* CdZnSi2Sb4 [I-4]: SCAN+rVV10 (remark: doubtful) mean electron effective mass 0.04 m_e
* InGaV2O8 [C2/m]: PBEsol+U mean electron effective mass 2.92 m_e